{"formula": "MgSrO₂", "sg": "No. 129", "xc": "r2SCAN meta-GGA", "volume per atom [Å^3/atom]": 13.7}